DFT results

[Ge(C2H3O2)(OH)3(H2O)] dissolved in water, trigonal bipyramidal, singlet, ligand bound by 1 carboxyl O; ligand, in any protonation state: acetate; ωB97M-V/SMD//B3LYP-D4 with no outer waters; Wiberg bond order from Ge to the ligand's carboxyl O 0.51; lowest Wiberg bond order from Ge to hydroxide 0.75; highest Wiberg bond order from Ge to hydroxide 0.78; Wiberg bond order from Ge to water 0.32